First-principles data

crystal  space group  system  method  surface energy [J/m2]
intermetallic BaPt2Al2(001) slab  P4/nmm  -  r2SCAN  0.84
BaCuAu  P-6m2  (10-12) surface  PBE  0.62
RbYS2 (rubidium yttrium sulfide)  P-3m1  (10-13) face  r2SCAN+rVV10  0.60
MgSnI4 (magnesium tin iodide)  C2/m  (40-1) face  vdW-DF-cx  0.19
intermetallic HfTi2(11-20) slab  P6/mmm  -  r2SCAN  2.11
intermetallic Th3Ga4(001) slab  P-4m2  -  PBE  1.04
intermetallic LiSc2Ru(111) slab  Fm-3m  -  r2SCAN+rVV10  1.42
ordered Sn0.5Si0.5S2(111) slab  C2/m  -  r2SCAN+rVV10  0.25
Ti9Al5N5  P3m1  (0001) surface  r2SCAN+rVV10  1.25
intermetallic BaSrAuSn(111) slab  F-43m  -  r2SCAN  0.43
AcAlSi (actinium aluminum silicide)  C2/m  (31-2) face  r2SCAN  0.92
B19 MoIr  Pmma  (101) surface  r2SCAN  3.22